Calculated properties

Crystal; Symmetry; Case; Functional; Electron affinity χ [eV]
C4H6O7Sr(100) surface; P21; top layer O, then a half-occupied layer of H and H, from the bulk band edges; r2SCAN+rVV10; 1.75
YbHCl(001) surface; P4/nmm; top layer Cl, then Yb, from the bulk band edges; r²SCAN; 2.58
Ba2TiGe2O8; P4bm; (110) surface, ending in GeO over 2 O, from the bulk band edges; r²SCAN; 2.35
AgAlTeSe(11-1) surface; Cc; top layer Se, then Al, from the bulk band edges; HSE06; 3.82
SiSeS(010) surface; Ima2; top layer Se, then S, from the bulk band edges; HSE06; 3.25
CaZn3(CO3)4(11-23) surface; R32; top layer O, then 2 O and C, from the bulk band edges; r²SCAN; 2.13
BaAl4S7; Pmn21; (100) surface, ending in BaS over AlS2, from the bulk band edges; HSE06; 1.89
CaGa4O7; C2/c; (111) surface, ending in O over Ca, Ga and O, from the bulk band edges; r²SCAN; 3.45
Cs3NaPb4; Cmcm; (010) surface, ending in Cs over 2 Pb, from the bulk band edges; r²SCAN; 1.35
ScVPt2Sn2(001) surface; Pmn21; top layer a half-occupied layer of Pt, then ScVSn2, from the bulk band edges; r²SCAN; 3.83
Cu2CdGeSe3S(010) surface; Cm; top layer CuSe, then CdGeSeS, from the bulk band edges; r²SCAN; 5.02
C4H3KN2O4(100) surface; C2/c; top layer OH, then O, from the bulk band edges; HSE06; 2.65
Ag2CdGeS4; I-42m; (001) surface, ending in half a plane of Ag over 2 S, from the bulk band edges; HSE06; 4.07
AgSbTeO6; P-31c; (11-24) surface, ending in O over AgSbTeO4, from the bulk band edges; HSE06; 5.18
Mg6Ge2Si(001) surface; Immm; top layer a half-occupied layer of Mg2Si, then Mg2Ge, from the bulk band edges; HSE06; 3.35
K3BP2(001) surface; C2/c; top layer K, then P, from the bulk band edges; HSE06; 0.21
BaCoOS(100) surface; Cmcm; top layer BaCoOS, then BaCoOS, from the bulk band edges; r²SCAN; 2.58
beta-SeO2; Pmc21; (110) surface, ending in O over SeO, from the bulk band edges; r2SCAN+rVV10; 3.67
LiN3; C2/m; (100) surface, ending in N over LiN, from the bulk band edges; HSE06; 1.77
KH2PO2; C2/c; (010) surface, ending in 2 H over K, from the bulk band edges; r²SCAN; 0.31
Sr2IrO5(100) surface; Pnma; top layer a half-occupied layer of O, then Sr, O and SrIrO2, from the bulk band edges; HSE06; 3.80
perrierite-type Sr4Ti5Si4O22(010) surface; C2/m; top layer a half-occupied layer of Ti2O12, then Sr4Ti3Si4O10, from the bulk band edges; HSE06; 4.49
ordered AgIn0.5Ga0.5S2(110) surface; I-4; top layer AgGaS2, then S, from the bulk band edges; r²SCAN; 4.88
CaSn2O4(001) surface; Imma; top layer Sn, then 2 O, from the bulk band edges; r²SCAN; 1.78
Ge(SeO3)2(011) surface; P21/c; top layer O, then Se and O, from the bulk band edges; HSE06; 2.83
CuP10(011) surface; P-1; top layer P, then 3 P, from the bulk band edges; r2SCAN+rVV10; 4.09
MgAs2(211) surface; I4122; top layer a half-occupied layer of As, then Mg, from the bulk band edges; HSE06; 4.21
LaAuSe2(110) surface; Pbcm; top layer Se, then La, from the bulk band edges; HSE06; 3.41
Sr3Cu2O5(112) surface; Immm; top layer SrO, then Cu, from the bulk band edges; HSE06; 1.30
GaMoF6(0001) surface; R-3; top layer a half-occupied layer of Ga, then 3 F, from the bulk band edges; HSE06; 2.92
cubic perovskite cesium strontium trifluoride(210) surface; -; top layer a half-occupied layer of CsF, then SrF2, from the bulk band edges; r²SCAN; -0.30
Sr2MnZrO6(311) surface; Fm-3m; top layer SrO (out of SrO3), then Mn, from the bulk band edges; HSE06; 1.65